HSE06 with spin-orbit coupling predicts that hexagonal Bi3Au3Ba in P63/m has a calculated band gap of 0.00 eV. r2SCAN meta-GGA gives the monoclinic Sc5O6(11-1) surface in C2/m a surface energy of 1.32 J m⁻². RPBE predicts that orthorhombic Ga3Zr2 in Fdd2 (remark: −0.92 eV and −0.92 eV on other faces) has an E_ads(H) from RPBE of -0.47 eV. r2SCAN+rVV10 gives beta-AlLuB4 a formation energy per atom of -0.55 eV/atom. r2SCAN+U predicts that tetragonal MnBa2O4 in I4/mmm has a volume per atom of 14.6 Å³ per atom. r2SCAN meta-GGA gives rhombohedral ZnBa4O in R-3m (remark: the magnetic order is undecided) a max. atomic moment of 0.22 Bohr magnetons, a saturation magnetization of 0.00 T, an absolute spin polarisation at the Fermi level of 0.00 % and a min(E_non-FM) − E_FM of -2 meV per magnetic atom. r2SCAN+rVV10 gives triclinic SnHgAg2Te2S2 in P1 a volume per atom of 28.4 Å³ per atom. r2SCAN+rVV10 gives the (10-12) surface of Fe3Al2Ge in P-3m1 (no spin) a work function of 4.81 eV. r2SCAN meta-GGA predicts that the monoclinic MoTaTi4(101) surface in C2/m has a surface energy of 2.18 J m⁻². HSE06 hybrid DFT predicts that hexagonal BaLiP in P63/mmc has a calculated band gap of 1.69 eV. r2SCAN meta-GGA gives the orthorhombic InLa2Sb(101) surface in Cmcm a work function of 3.33 eV. r2SCAN+rVV10 predicts that the monoclinic BiAgO2(001) surface in P21/m has an E_vac − E_CBM (semilocal DFT) of 3.66 eV and a semi-local DFT ionization potential (IP) of 5.10 eV. r2SCAN+rVV10 predicts that trigonal AlSiCN in P3m1 has a formation energy per atom of -0.96 eV/atom. r2SCAN meta-GGA predicts that monoclinic Mo2V2O11 in Cm has a magnetization M of 0.00 μ_B/atom. DFT (PBEsol) predicts that the C15 Laves phase Ir2Ce(111) surface has a surface energy of 2.12 J m⁻². r2SCAN meta-GGA gives orthorhombic GaZr3C in Cmcm a modulus of rigidity of 95 GPa and an elastic modulus of 232 GPa. r2SCAN meta-GGA gives Y4Zr3O12 in P-1 a density of 5.41 g/cm3, an energy above the convex hull of competing phases of -13 meV atom⁻¹ and a cohesive energy (E_coh) of 7.40 eV/atom. the study of adsorption in HSE06+D4 (starting from r2SCAN's structures) predicts that the trigonal MoVC(01-11) surface in P3m1 has a HSE06-D4 E_ad of H of -1.34 eV, a HSE06-D4 E_ad of N of -2.07 eV and an E_ads(H) − E_ads(N) (HSE06+D4) of 0.73 eV. r2SCAN meta-GGA gives tetragonal Li7O2Br2Cl in I4/mmm a bulk elastic modulus of 39 GPa. r2SCAN meta-GGA predicts that the tetragonal Pt3Ge(101) surface in I4/mcm has a surface energy of 1.33 J m⁻². r2SCAN+rVV10 predicts that BiCrSb14Te24 in Cm has a max. atomic moment of 3.19 Bohr magnetons, a saturation magnetization of 0.03 T and a min(E_non-FM) − E_FM of 2 meV per magnetic atom. r2SCAN+rVV10 predicts that NaGeSbTe3 in Cm has a volume per atom of 30.0 Å³ per atom. r2SCAN meta-GGA gives monoclinic Ge3As2P in C2/m a volume per atom of 24.4 Å³ per atom. r2SCAN meta-GGA gives the CsCl-type MgY(001) surface a surface energy of 1.03 J m⁻².